Calculated properties

compound  case  method  remark  quadrupole coupling C_Q of ⁶⁷Zn [MHz]
amorphous-phase InGaZnO4  Zn atom (bonded to 5 O; to 4 O without the defect; 2.81 Å from the defect) at an O vacancy holding two H (charge +2; as one H on metal and a hydroxyl; the missing O was bonded to 3 In and 1 Zn; nearest metals In at 2.0 Å, In at 2.3 Å, In at 2.4 Å, Zn at 2.4 Å and Zn at 3.0 Å)  HSE06 on r²SCAN geometries  such values missed their lab check; a learned potential made the glass  30.9